* fluorinated monoclinic HfO2(-111) surface at a F coverage of 18.3 nm⁻², reaction Hf(acac)* + F* + Hacac(g) → Hf(acac)2* + HF(g) at a top Hf atom (originally bonded to 6 F; already out on the surface, 6.3 Å from its lattice site), rebuilt surface geometry, in-plane cell area 1.31 nm²: ωB97M-V//r2SCAN+rVV10 (remark: not checked against measurements; the surface has many rebuilt forms, and lower ones may exist; the surface is metastable, as it has a lower form) ΔE of ligand uptake -0.89 eV
* ordered In0.25Al0.75P in P-43m, no. 215, Ti substitutional on Al, ordered phase of the alloy: DD-RSH-CAM r_min(Ti–P), charge state q = +1 2.39 angstrom, displacement of Ti from the lattice site in charge state +1 0.01 angstrom, r_min(Ti–P), charge state q = 0 2.46 angstrom, displacement of Ti from the lattice site in charge state 0 0.01 angstrom, r_min(Ti–P), charge state q = -1 2.51 angstrom, displacement of Ti from the lattice site in charge state -1 0.01 angstrom
* H-transfer step from adsorbed CHNH2 to the Pt(111) surface, CHNH2* → CNH2* + H*: harmonic transition-state theory on rev-vdW-DF2 (remark: this method missed its lab check on barriers) log10 k_fwd (s⁻¹) at 200 °C 7.9, log10 k_fwd (s⁻¹) at 300 °C 9.1, log10 k_fwd (s⁻¹) at 400 °C 9.9, log10 of the reverse rate constant in s⁻¹ at 300 °C, per site at unit coverages 2.5
* amorphous In-Ga-Zn-O (In:Ga:Zn = 1:2:1), O atom (of a hydroxyl; neighbours Ga at 2.03 Å (which has 5 O), Zn at 2.04 Å (4 O), In at 2.16 Å (6 O); H at 0.994 Å; 0.99 Å from the defect) at interstitial H (charge +1; as a hydroxyl; nearest metals Zn at 2.4 Å, Ga at 2.5 Å, In at 2.7 Å, Zn at 2.8 Å and Zn at 2.9 Å): r²SCAN (remark: not checked against measurements; a learned potential made the glass; without the cell's charged background, about 0.2 eV higher per unit of positive charge; with the core hole its sign may differ) initial-state O 1s binding energy relative to the average for oxygen in the defect-free film 1.14 eV, initial-state contribution to the O 1s binding energy shift, referenced to the same atom with no defect present 1.01 eV
* alpha-alumina in R-3c, no. 167, F substitutional on O neighboring a Mg substitutional on Al, charge +1, spin 1/2, about C1 symmetry, nucleus: Al with 6 O at 1.82 to 2.08 Å, 2.08 Å from the atom with the most spin: PBEsol on HSE06 geometries (remark: HSE06, which gave the structure, may spread the hole too far; the isotropic part lacks core polarization) a_iso(²⁷Al) -7.00 MHz, ²⁷Al anisotropic hyperfine constant b (A∥ = a + 2b) 0.43 MHz
* gas-phase dissociative ionization e⁻ + GaCl2(iPr-amd) → GaCl(iPr-amd)⁺ + Cl + 2 e⁻, iPr-amd: N,N'-diisopropylacetamidinato: PBE0-D3(BJ)//ωB97X-D3(BJ) (remark: not checked against measurements) thermodynamic energy threshold E_thr at 0 K 10.37 eV
* NiSi2 (nickel disilicide) in Fm-3m, no. 225, Al solute, chemical potentials bounded by the elemental phases or spontaneous vacancy formation, competing compounds not considered: RPBE on r2SCAN geometries (remark: not checked against measurements) Q_int (equilibrium, Ni-rich, from the most stable site) 5.41 eV, Q_int (equilibrium, Si-rich, from the most stable site) 4.94 eV
* bcc Mo symmetric tilt Σ9 (221)/[1-10] GB with Sb solute, one impurity atom per 0.89 nm²: r²SCAN (remark: not checked against measurements) free-surface segregation energy, ΔE_seg^FS, relative to substitutional solute in bulk Mo, with the solute where cleavage leaves it (negative = segregation favored) -2.71 eV
* Si–Ge bond cleavage in SiH2(GeH3)-GeH3 (a cluster model of SiGe) by OH⁻ in aqueous solution, 2 extra explicit H2O, [etchant] = 1 M, associative pathway: ωB97M-V/C-PCM//B3LYP-D4 (remark: this method missed its lab check) ΔG(separated reactants → product complex) at 25 °C -66.4 kJ mol⁻¹
* Si22C22O33H66 supercell representing low-k OSG (SiCOH) with one terminal methyl per Si, reaction Si-CH3 + H2S → Si-SH + CH4 of one molecule with one Si-CH3 bond, d(Si–C) = 1.84 Å for a single typical bond, Si–O = 1.63, 1.63, 1.63 Å and Si–C = 1.84 Å at the attacked Si, leaving C bound to 3 H and 1 Si at 111°, 111°, 111° to the bond: rev-vdW-DF2 on r2SCAN+rVV10 geometries (remark: the same calculation in r2SCAN+rVV10 missed its lab check on reaction energies; the glass is a bond-switching model) final-state energy relative to the free reactant molecule and pristine glass (by-product in the gas phase, negative if exoergic) -0.64 eV
* GaN(10-10) whose top Ga and N atoms carry one NH2 and one H respectively, after adsorbing 2.0 HCl per nm², 0.99 nm² slab cell: r2SCAN+rVV10 number of back bonds broken in the simulation cell 0
* am-Ga2O3, O atom (neighbours Ga at 1.84 Å (which has 4 O), Ga at 1.88 Å (5 O), Ga at 1.89 Å (4 O)), non-defective cell, melt-quench realization 5, spectrum broadened by 1 eV, photon energies calibrated using the experimental ZnO peak: r2SCAN with a full core hole (remark: not checked against measurements; a learned potential made the glass) peak absorption cross section at the oxygen K edge (1st peak out of 3) 1.30 Mb, X-ray absorption cross-section σ at the 2nd of 3 O K-edge peaks 1.29 Mb, σ_peak (O K-edge XAS, peak 3 of 3) 0.35 Mb
* hydroxylated α-cristobalite SiO2(101) (single silanols, 4.9 OH/nm²), O atom (in CHFeO2; bonded to C and Fe; accepting an H bond from O; one of 2 alike) of the adsorbed product of the step O-Fe(C5H5)* + HCOOH → O-Fe(O2CH)* + CpH (earlier: FeCp2 binds at O-H and loses Cp as CpH), surface coverage 0.61 nm⁻²: r2SCAN on r2SCAN+rVV10 geometries (remark: the product may have lower forms) Bader effective charge of oxygen in the ground state -1.25 e, max–min spread in initial-state O 1s chemical shifts among like atoms 0.06 eV
* SrTiO3–CaTiO3 perovskite superlattice with (110) orientation, 1/3 cation-layer stacking, stress-free: r2SCAN+rVV10 (remark: not checked against measurements) E_form from 0.25 perovskite-type SrTiO3 and 0.75 perovskite-type CaTiO3 48.9 meV per formula unit
* cubic BAs in F-43m, Sb on B's site, net spin 1 μB at charge +1 and 0 μB at charge 0: DD-r2SCAN total mass-weighted distortion ΔQ (+1/0) 4.91 amu^½ Å, maximum displacement of any atom between the q = +1 and q = 0 geometries 0.42 angstrom
* reaction SiH3N(CH3)2* → SiH2N(CH3)2* + H* on Si-terminated PtSi(011) (axes b < a < c) precovered with 3.8 PF3 per nm², slab cell with a surface area of 1.58 nm²: rev-vdW-DF2 (remark: this method missed its lab check on clean surfaces' barriers; counts from the reactant's rearranged layer; any barrier to entering the layer is left out) transition-state energy referenced to the vapour-phase reactant -0.54 eV
* gaseous Hf(MeCp)(NMe2)2, name: bis(dimethylamido)(methylcyclopentadienyl)hafnium: binary-encounter-Bethe (BEB) theory on G0W0 levels//ωB97X-D3(BJ) (remark: not checked against measurements) total ionisation cross section σ_ion for 8 eV electrons 0.890 Å², total ionisation cross section σ_ion for 10 eV electrons 2.63 Å², total ionisation cross section σ_ion for 12 eV electrons 4.69 Å², total ionisation cross section σ_ion for 15 eV electrons 8.76 Å², total ionisation cross section σ_ion for 20 eV electrons 17.1 Å², total ionisation cross section σ_ion for 30 eV electrons 28.7 Å²
* the reaction chd* → cyclo[CH2CHCHCHCHCH]* + H* on Ru(0001) precovered with 2.9 CH2CHCH2 per nm², 1.02 nm² cell, chd: 1,3-cyclohexadiene: rev-vdW-DF2 (remark: this method missed its lab check on clean surfaces' barriers; any barrier to entering the layer is left out) transition-state energy referenced to the vapour-phase reactant -1.55 eV
* Ta(NMe2)5 adsorbed on bare In0.5Ga0.5As(110), coverage 0.51 per nm², intact: r2SCAN+rVV10 (remark: this method missed its lab check; the alloy is an ordered stand-in) energy of adsorption, negative when adsorption is favorable -1.32 eV
* W(110) with no preadsorbed species, band of the antisymmetric C-H stretch of CH3 bonded to C (2 modes per cell) at the reacting site after the step EtSH → SEt* + H* (EtSH dissociates at a bond to H), 1.1 nm² per periodic cell: rev-vdW-DF2 (remark: the product may have lower forms) average interatomic distance in the bonds that stretch 1.102 angstrom
* a-HfO2/a-Al2O3 stack, O atom (bonded to 3 Al at 1.72 to 1.83 Å; 2.3 Å from the defect's centre; 2.6 Å into the amorphous Al2O3 from the interface) at an O vacancy (charge 0; 4.2 Å into the amorphous Al2O3 from the interface) in a stack: PBEsol ΔSCF on HSE06 geometries (remark: atoms' shifts narrowly missed their lab check; one small model of the interface) core-level shift (CLS) of O 1s from its mean binding energy inside the pristine (defect-free) amorphous Al2O3 0.17 eV, initial-state contribution to the O 1s core-level shift relative to the mean line position inside defect-free amorphous Al2O3 0.16 eV, core-hole screening part of the oxygen 1s XPS peak shift from the mean position inside the defect-free amorphous Al2O3 layer 0.01 eV
* ordered Mg0.5Zn0.5O in Pmc21, no. 26, Pb substitutional on Mg, ordered alloy, under the most favorable growth conditions for the defect, Δμ_Pb = 0 eV and Δμ_Mg = -3.45 eV relative to the elemental phases: r2SCAN with HSE06 band edges (remark: the host itself is unstable; the chemical potentials are unsure; an unsure finite-size correction; not checked against measurements) formation energy in the +2 charge state with the Fermi level at the valence band maximum -2.27 eV
* initial TS of Si–Ge bond oxidation in SiH(OH)2–GeH3 (SiGe cluster model) by H2SO5 in aqueous solution, 3 further explicit waters, etchant at 1 mol/L, its parts already together, multistep oxidation; at this point: Si-O forms and 2 H transfers: B3LYP-D4/C-PCM distance between the central Si and the leaving Ge 2.389 angstrom, imaginary-mode frequency ν_i (magnitude) 288 cm^-1, r(Si–O, forming) 2.568 angstrom, attack angle relative to the bond to the leaving group 81 deg
* Ag-doped coincidence interface between Ru(0001) and Ti(0001), one solute per 1.01 nm² of interface, lattice-matched at 16:13 surface cells with a 13.9° twist, mismatch strain of 2.2% and 2.2% taken up by Ti: GGA-PBEsol (remark: the same calculation in r2SCAN missed its lab check; an idealized interface, with no sites tried inside the Ti; a lower structure may exist; the conductor would break within itself first) solute-induced change in the work of separation per solute atom in the Rice-Wang model, solute on the Ru side after fracture (negative = embrittling) -0.98 eV
* Si-O bond-breaking step in wet etching of SiO2 (modeled by the Si(OH)3-OSi(OH)3 cluster) by liquid water, associative pathway in pure water, 6 extra explicit H2O: PBE0-D3(BJ)/SMD//B3LYP-D4 (remark: this method missed its lab check; the change with temperature is unreliable) per-bond log10 TST rate (rate in s⁻¹) in water alone at T = 80 °C 0.7, per-bond log10 TST rate (rate in s⁻¹) in water alone at T = 160 °C 1.8
* amorphous In-Ga-Zn oxide (In:Ga:Zn = 2:3:1), O atom (bonded to 1 In and 2 Ga; 2.76 Å from the defect) at an O vacancy holding one H (charge +1; as H on metal; the missing O was bonded to 2 Ga and 1 Zn; nearest metals Ga at 1.7 Å, Zn at 2.2 Å, Ga at 2.2 Å, Zn at 2.8 Å and Ga at 3.2 Å): HSE06 on r2SCAN geometries (remark: such values missed their lab check; a learned potential made the glass; includes a lasting rearrangement of the glass) ¹⁷O quadrupole coupling constant (C_Q) 5.03 MHz
* Nb monomer on Ag(111): GGA-PBEsol (remark: the same calculation in r2SCAN+rVV10 missed its lab check on barriers) ΔE_hop, easy direction 0.021 eV
* perovskite RbNbO3, stress-free, space group Amm2, pseudocubic axes a ≤ b ≤ c: PBEsol on r2SCAN+rVV10 geometries (remark: this method missed its lab check; the perovskite cell is probably only metastable; one mode may be slightly unstable) ε_∞,aa 5.87, b-axis optical permittivity 4.96, optical-frequency dielectric constant for E ∥ c 4.96
* bare Ir(111), ordered monolayer of the phosphonic acid C12H27O3P (R-PO(OH)2 → RPO3* + H2, R = dodecyl), 5.24 molecules per nm², 1 per cell: rev-vdW-DF2 (remark: this kind of calculation missed its lab check) monolayer thickness d between the uppermost atoms of the uncoated substrate and of the molecules, neglecting H 16.6 angstrom
* polar orthorhombic (Pca21) HfO2 with Y on 12.5% of the cation sites and compensating vacancies on 3.12% of the O sites, with the dopants clustered on neighbouring sites, stress-free, Hf28Y4O62 cell, uniform polarization reversal through the tetragonal structure: GGA-PBEsol P_s = ΔP/2 along the c axis 41.7 μC/cm²
* the product complex of the gas-phase abstraction Al(CH3CH(CH3)O)(CH3)2 + CF3 → Al(CH3CH(CH2)O)(CH3)2 + CHF3, doublet: PBE0-D3(BJ)//ωB97X-D3(BJ) (remark: not checked against measurements) relative enthalpy ΔH at 298 K (isolated reactants taken as zero) -31.0 kJ mol⁻¹
* [Sn(HPO4)(OH)(H2O)]⁻ in aqueous solution, distorted trigonal pyramidal, singlet, ligand bound by 1 phosphoryl O, protonated at phosphoryl O; ligand, in any protonation state: phosphate: ωB97M-V/SMD//B3LYP-D4 with no outer waters HOMO level -9.424 eV, LUMO eigenvalue (state may have diffuse character) 0.802 eV, continuum solvation energy -360.2 kJ mol⁻¹, dipole moment relative to the centre of mass 20.81 D